Calculated properties

Calculations on a complex of a Si substitutional on Hf and a Sr substitutional on Hf in baddeleyite-type HfO2 (charge -2) with DFT (r2SCAN) yield an O Bader charge averaged over 2 atoms located 1.4 Å from the center of the defect of -1.50 e, a Bader charge of one O atom 2.4 Å from the defect center of -1.49 e, a Bader charge of one O atom 2.7 Å from the defect center of -1.34 e, a Bader charge of one O atom 2.8 Å from the defect center of -1.29 e, a Bader charge of one O atom 3.0 Å from the defect center of -1.52 e and an O Bader charge averaged over 2 atoms located 3.1 Å from the center of the defect of -1.33 e.

Calculations on a surface O atom (bonded to H and 2 Al, and to Hf of the adsorbate; donating an H bond to O; 1.3 Å below the adsorbate-free surface's top heavy atom) beside intact adsorbed Hf(OtBu)4 on amorphous Al2O3 with 7.2 OH per nm² (coverage 0.45 per nm²) with r2SCAN on r2SCAN+rVV10 geometries (remark: one small patch, and a learned potential made the glass; the surface is metastable, as it has a lower form; partly dissociated, with a bond stretched by over 18%; a bond of the surface opens) yield an O Bader charge (ground state) of -1.50 e and a Bader charge of O with the core hole (hole charge included) of -0.93 e.

Calculations on an O atom (bonded to S) of intact adsorbed MeSO3H on hydroxylated m-ZrO2(-111) at a bridging OH coverage of 4.5 nm⁻² (coverage 0.75 per nm²) with r2SCAN on r2SCAN+rVV10 geometries (remark: at best metastable, as a reacted form is lower; a bond of the surface opens) yield an O Bader charge (ground state) of -1.32 e, a Bader charge of O with the core hole (hole charge included) of -0.72 e and a ΔN_Bader of the adsorbate (core-hole state minus ground state, overestimates charge transfer) of 0.11.

With r2SCAN on r2SCAN+rVV10 geometries, we obtain for a surface O atom (bonded to H and 3 La; donating an H bond to F; 0.2 Å below the adsorbate-free surface's top heavy atom) beside reacted ClF3 (split into ClF2 (on La) and F (on La)) on hydroxylated hexagonal La2O3(0001) surface at a coverage of 10.0 OH nm⁻² (coverage 0.83 per nm²) (remark: one of several forms of this termination; the surface is metastable, as it has a lower form; other products may be lower; a little less sure, as it converged slowly) a Bader charge of O with the core hole (hole charge included) of -0.85 e.

With r2SCAN on r2SCAN+rVV10 geometries, we obtain for a surface O atom (bonded to Zn, and to Ti of the adsorbate; 0.1 Å above the adsorbate-free surface's top heavy atom) beside the adsorbed product of the step O-H* + Ti(OiPr)4 → O-Ti(OiPr)3* + iPrOH on wurtzite ZnO(10-10) hydroxylated to 3.0 terminal and 3.0 bridging OH plus 3.0 adsorbed H2O per nm² (coverage 0.75 per nm²) (remark: the product may have lower forms) an O Bader charge (ground state) of -1.12 e and a Bader charge of O with the core hole (hole charge included) of -0.69 e.

Calculations on an O atom (in HO2; bonded to O, and to Si of the surface) of reacted O2 (turned into HO2 (with H from the slab, on Si)) on α-cristobalite SiO2(101) with 4.9 Si-H groups per nm² (coverage 0.61 per nm²) with r2SCAN on r2SCAN+rVV10 geometries (remark: other products may be lower) yield an O Bader charge (ground state) of -0.81 e.

Calculations on Si on Y's site next to Zr on Y's site in cubic Y2O3 [Ia-3] (charge 0, on the Y site with 6 O at 2.25 to 2.33 Å, atom: O with 1 Zr at 2.06 Å and 2 Y at 2.18 to 2.20 Å, 2.1 Å from the defect) with DFT (r2SCAN) yield a net Bader charge on O in the ground state of -1.38 e and a Bader charge difference Δq of O (defective minus pristine crystal) of 0.09 e.